Compound, Space group, System, Theory, DOS near EF (about ±0.2 eV) [states/eV per atom]
Ba2Pt6SiAs, R-3m, "(11-20)-oriented surface, film thickness 6.7 Å", HSE, 0.399